Computed values

zinc-blende GaAs in F-43m, As on Ga's site next to Ga on As's site, charge +1, spin 1/2, about Cs symmetry, nucleus: As with 3 As at 2.47 Å and 1 Ga at 2.52 Å, part of the defect, 2.52 Å from the atom with the most spin / PBEsol on HSE06 geometries (remark: probably depends on the cell's size; sensitive to the k-mesh) / quadrupole coupling eQVzz/h of ⁷⁵As -106 MHz / net spin on the atom (in its Voronoi cell) 0.007 electrons